Calculated properties

crystal & system & functional & remark & C_Q (e²qQ/h) of ¹¹⁵In [MHz] \\
\hline
a-InGaZnO₄ at a low density of 5.24 g/cm³ & In atom (bonded to 5 O at 2.04 to 2.42 Å), quenched sample no. 1, free of defects & r2SCAN with semicore states & such values missed their lab check, which had only other elements; a learned potential made the glass & 232 \\